{"compound": "Ru₄GeSi₃", "space_group": "No. 146", "method": "r2SCAN", "r2SCAN electronic dielectric constant": 35.93}
{"compound": "Ba4Hf4O11(O2)", "space_group": "Immm", "method": "r2SCAN", "r2SCAN electronic dielectric constant": 4.34}
{"compound": "Sr₂ScInO₄F₂", "space_group": "No. 14", "method": "r2SCAN", "r2SCAN electronic dielectric constant": 3.49}
{"compound": "Ag₃InF₆", "space_group": "No. 146", "method": "r2SCAN", "r2SCAN electronic dielectric constant": 3.06}
{"compound": "Rb₂TlPt₃Ir₃B₇N₇Te₁₂", "space_group": "No. 143", "method": "r2SCAN", "r2SCAN electronic dielectric constant": 11.54}
{"compound": "CsNO2", "space_group": "P3121", "method": "r2SCAN", "r2SCAN electronic dielectric constant": 2.43}
{"compound": "Ba3ScSb3", "space_group": "Cmce", "method": "r2SCAN", "r2SCAN electronic dielectric constant": 8.30}
{"compound": "Ca3CuGa2P3S", "space_group": "R3m", "method": "r2SCAN", "r2SCAN electronic dielectric constant": 9.17}
{"compound": "Ca₂WTeO₈", "space_group": "No. 13", "method": "r2SCAN", "r2SCAN electronic dielectric constant": 3.46}
{"compound": "Ba₄Sr₄Ca₄H₅F₁₉", "space_group": "No. 111", "method": "r2SCAN", "r2SCAN electronic dielectric constant": 2.43}
{"compound": "MgBe4Se2S3", "space_group": "Imm2", "method": "r2SCAN", "r2SCAN electronic dielectric constant": 4.95}
{"compound": "Rb₂TiO₃", "space_group": "No. 63", "method": "r2SCAN", "r2SCAN electronic dielectric constant": 3.22}
{"compound": "Li₂BaAl₂O₂N₂", "space_group": "No. 83", "method": "r2SCAN", "r2SCAN electronic dielectric constant": 4.52}
{"compound": "Cd₄Se₃S", "space_group": "No. 31", "method": "r2SCAN", "r2SCAN electronic dielectric constant": 6.12}
{"compound": "Th₃Sb₂F₆", "space_group": "No. 189", "method": "r2SCAN", "r2SCAN electronic dielectric constant": 7.99}
{"compound": "Al2SbAs", "space_group": "R3m", "method": "r2SCAN", "r2SCAN electronic dielectric constant": 9.36}
{"compound": "K2PdTe2", "space_group": "Immm", "method": "r2SCAN", "r2SCAN electronic dielectric constant": 7.06}
{"compound": "Ag₈NbP₇N₁₆", "space_group": "No. 81", "method": "r2SCAN", "r2SCAN electronic dielectric constant": 6.02}
{"compound": "Ba₂CdAs₂", "space_group": "No. 72", "method": "r2SCAN", "r2SCAN electronic dielectric constant": 8.93}
{"compound": "InAl(BO₃)₂", "space_group": "No. 155", "method": "r2SCAN", "r2SCAN electronic dielectric constant": 3.25}
{"compound": "CsAg₂I₃", "space_group": "No. 4", "method": "r2SCAN", "r2SCAN electronic dielectric constant": 4.23}
{"compound": "brizziite (NaSbO₃)", "method": "r2SCAN", "r2SCAN electronic dielectric constant": 3.10}
{"compound": "forsterite (Mg₂SiO₄)", "space_group": "No. 62", "method": "r2SCAN", "r2SCAN electronic dielectric constant": 2.73}
{"compound": "Cu₂Mg₇Zn₁₉Te₂₇", "space_group": "No. 44", "method": "r2SCAN", "r2SCAN electronic dielectric constant": 7.32}
{"compound": "Li₂Te", "space_group": "No. 62", "method": "r2SCAN", "r2SCAN electronic dielectric constant": 5.37}
{"compound": "MgIn2S4", "space_group": "Pnma", "method": "r2SCAN", "r2SCAN electronic dielectric constant": 5.78}
{"compound": "Cs₂LiScCl₆", "space_group": "No. 225", "method": "r2SCAN", "r2SCAN electronic dielectric constant": 3.03}
{"compound": "YSbCl₃", "space_group": "No. 147", "method": "r2SCAN", "r2SCAN electronic dielectric constant": 4.48}
{"compound": "RbAg₂AsS₄", "space_group": "No. 121", "method": "r2SCAN", "r2SCAN electronic dielectric constant": 5.74}
{"compound": "β-NaFeO2-type MgSiN₂", "method": "r2SCAN", "r2SCAN electronic dielectric constant": 4.07}
{"compound": "AgBiS₂", "space_group": "No. 15", "method": "r2SCAN", "r2SCAN electronic dielectric constant": 13.66}
{"compound": "Li₄Bi₃SbSe₈", "space_group": "No. 156", "method": "r2SCAN", "r2SCAN electronic dielectric constant": 9.22}